Calculated properties

Compound & System & Theory & Remark & Only stable charge state within the gap of amorphous In3GaZn2O8 [e] \\
\hline
near-interface oxygen vacancy in a-Al2O3/a-In3GaZn2O8 & at a depth of 4.2 Å in amorphous Al2O3 from interface 1, 3-fold coordinated by Al & r2SCAN & one site in one model; shallow levels aren't counted; a lower structure may be missing & 2 \\
an O vacancy near the interface of amorphous HfO2 on amorphous In3GaZn2O8 & 1.2 Å into the amorphous In3GaZn2O8 from interface 1 & HSE06 & one site in one model; shallow levels aren't counted; the defect moves or rebonds away from this site; a lower structure may be missing & 2 \\